Calculated properties

Ba5Au4Te3 in P-3m1; r2SCAN+rVV10; ΔEf -1.42 eV atom⁻¹
Mg5Hg3Ga2 in P4/mmm; r2SCAN; mean atomic volume 19.8 Å3/atom
CsRb3NaH5 in R3m; r2SCAN+rVV10; magnetic moment per atom 0.00 μB per atom
Cs2TlSb in Fm-3m; HSE06; computed smallest direct band-gap energy Eg,dir 1.03 eV; D_calc 5.38 g/cc; decomposition energy (negative if stable) 269 meV atom⁻¹